Simulation summary

formula, symmetry, case, functional, remark, result
wolfram (W), Im-3m, "in uniaxial strain normal to (110), lateral lattice held", DFT-r2SCAN, -, strain energy at 18% tensile strain 580.6 meV atom⁻¹; strain energy at 21% tensile strain 737.0 meV atom⁻¹
aluminium nitride (AlN), P6_3mc, "ordered Ca-for-Al substitution (1 per 8 Al sites), wurtzite structure, neutral Al7CaN8 cell of symmetry Cm, in shear on (10-10) along [-12-10], other stresses relaxed", DFT-r2SCAN, "the cell distorts with no load, and only one orientation of that was followed", energy increase ΔE relative to the unsheared crystal at 21% shear strain 114.3 meV atom⁻¹; energy increase ΔE relative to the unsheared crystal at 21.9% shear strain 121.8 meV atom⁻¹; energy increase ΔE relative to the unsheared crystal at 22.8% shear strain 129.3 meV atom⁻¹; energy increase ΔE relative to the unsheared crystal at 24.5% shear strain 140.1 meV atom⁻¹
gallium monoarsenide (GaAs), F-43m, "in compression along [110], other stresses relaxed", DFT-r2SCAN, -, elastic strain energy per atom under a compressive strain of 12% 159.2 meV atom⁻¹; elastic strain energy per atom under a compressive strain of 14% 224.6 meV atom⁻¹
lithium metatantalate (LiTaO3), R3c, "LiNbO3-type structure, in compression along [0001], other stresses relaxed", DFT-r2SCAN, past the first instability in r2SCAN, elastic strain energy per atom under a compressive strain of 26% 576.9 meV atom⁻¹; elastic strain energy per atom under a compressive strain of 28% 665.2 meV atom⁻¹; elastic strain energy per atom under a compressive strain of 28.5% 687.6 meV atom⁻¹; elastic strain energy per atom under a compressive strain of 29% 710.3 meV atom⁻¹; elastic strain energy per atom under a compressive strain of 29.5% 733.0 meV atom⁻¹; elastic strain energy per atom under a compressive strain of 30% 756.2 meV atom⁻¹
SiC, P63mc, "4H polytype, in biaxial tension in (0001), equal strains in the plane, free along its normal", DFT-r2SCAN, -, strain energy at 12% biaxial strain 434.7 meV atom⁻¹; strain energy at 14% biaxial strain 562.9 meV atom⁻¹; strain energy at 16% biaxial strain 699.2 meV atom⁻¹; strain energy at 18% biaxial strain 841.3 meV atom⁻¹; strain energy at 20% biaxial strain 987.5 meV atom⁻¹; strain energy at 22% biaxial strain 1136.0 meV atom⁻¹
carbon (C), Fd-3m, "in shear on (111) along [1-10], other stresses relaxed", DFT-r2SCAN, -, energy increase ΔE relative to the unsheared crystal at 21% shear strain 380.2 meV atom⁻¹; energy increase ΔE relative to the unsheared crystal at 24.5% shear strain 503.3 meV atom⁻¹; energy increase ΔE relative to the unsheared crystal at 28% shear strain 635.7 meV atom⁻¹; energy increase ΔE relative to the unsheared crystal at 29% shear strain 675.7 meV atom⁻¹; energy increase ΔE relative to the unsheared crystal at 29.8% shear strain 705.4 meV atom⁻¹; energy increase ΔE relative to the unsheared crystal at 30.6% shear strain 740.5 meV atom⁻¹
Ta, Im-3m, "in tension along [100], other stresses relaxed", DFT-r2SCAN, -, strain energy at 15% tensile strain 131.5 meV atom⁻¹; strain energy at 16.4% tensile strain 150.9 meV atom⁻¹; strain energy at 17.5% tensile strain 166.0 meV atom⁻¹; strain energy at 18.1% tensile strain 174.3 meV atom⁻¹; strain energy at 18.8% tensile strain 182.4 meV atom⁻¹; strain energy at 20% tensile strain 197.7 meV atom⁻¹
Ru2Al3, I4/mmm, "Os2Al3-type structure, in tension along [100], other stresses relaxed", DFT-r2SCAN, -, strain energy at 13.8% tensile strain 163.2 meV atom⁻¹; strain energy at 15% tensile strain 185.9 meV atom⁻¹
tungsten silicide (WSi2), I4/mmm, "C11b structure, in compression along [001], other stresses relaxed", DFT-r2SCAN, -, elastic strain energy per atom under a compressive strain of 12% 478.5 meV atom⁻¹; elastic strain energy per atom under a compressive strain of 14% 685.1 meV atom⁻¹; elastic strain energy per atom under a compressive strain of 16% 933.4 meV atom⁻¹
elemental silicon (Si), Fd-3m, "ordered C-for-Si substitution (1 per 16 Si sites), neutral Si15C cell of symmetry F-43m, in tension along [111], other stresses relaxed", DFT-r2SCAN, the structure may change to another form before the highest stress, strain energy at 10.6% tensile strain 111.2 meV atom⁻¹; strain energy at 11.2% tensile strain 121.8 meV atom⁻¹; strain energy at 12.5% tensile strain 143.5 meV atom⁻¹; strain energy at 15% tensile strain 188.8 meV atom⁻¹; strain energy at 17.5% tensile strain 235.9 meV atom⁻¹; strain energy at 18.8% tensile strain 259.8 meV atom⁻¹
trisilicon tetranitride (Si3N4), P6_3/m, "β-Si3N4-type structure, in shear on (10-10) along [-12-10], other stresses relaxed", DFT-r2SCAN, -, energy increase ΔE relative to the unsheared crystal at 21% shear strain 165.8 meV atom⁻¹; energy increase ΔE relative to the unsheared crystal at 24.5% shear strain 225.2 meV atom⁻¹; energy increase ΔE relative to the unsheared crystal at 26.2% shear strain 259.0 meV atom⁻¹; energy increase ΔE relative to the unsheared crystal at 26.7% shear strain 268.9 meV atom⁻¹
cobalt metal (Co), P6_3/mmc, "in compression along [0001], other stresses relaxed", DFT-PBEsol, -, elastic strain energy per atom under a compressive strain of 12% 220.9 meV atom⁻¹; elastic strain energy per atom under a compressive strain of 14% 296.6 meV atom⁻¹; elastic strain energy per atom under a compressive strain of 16% 380.0 meV atom⁻¹; elastic strain energy per atom under a compressive strain of 17% 423.0 meV atom⁻¹; elastic strain energy per atom under a compressive strain of 18% 465.4 meV atom⁻¹